| Crystal | Space group | Functional | Mass density [g/cc] | Average nearest-neighbour interatomic distance [Å] | a [Å] | Unit-cell edge length c [Å] | Average nearest-neighbor distance at the 6-coordinate Zr site [Å] |
|---|---|---|---|---|---|---|---|
| MnZrO3 | R-3 | r²SCAN | 5.265 | 2.061 | 5.430 | 14.39 | 2.118 |